Computed values

r²SCAN+rVV10 with HSE06 band edges run on ZrS3/antimonene van der Waals heterostructure (remark: this method failed a lab check: barrier for holes) finished: hole barrier from the lower sheet into the upper = 1.63 eV
r²SCAN+rVV10 run on B1 KI(100)/tetragonal Ca4As2O(001) interface finished: work of separation = 0.276 J/m², shortest distance across = 3.38 Å, interface dipole = -0.385 eV